DFT results

compound; symmetry; lab value; theory; formation energy [eV per atom]
CrO2; I-42d, tetragonal; CrO2 (P42/mnm): formation enthalpy -582 kJ/mol (298 K); r2SCAN+rVV10; -1.93
Sr2AlSbO6; Fm-3m, cubic; -; DFT (r2SCAN); -2.79
BaDy2NiO5; Immm, orthorhombic; -; DFT-PBE; -2.70
FeCr2O6; P42/mnm, tetragonal; -; r2SCAN+U; -1.77
Li3O3(O2)2; Imm2; -; DFT (r2SCAN); -0.81
Tm2TeS2; Immm, orthorhombic; -; DFT (r2SCAN); -2.15
V2Mo2O11; C2/m, monoclinic; -; r2SCAN+rVV10; -2.25
YZrI6; R32, rhombohedral; -; r2SCAN+rVV10; -1.35